With HSE, we obtain for Na2CuAs in Cmcm a volume of 21 Å³ per atom.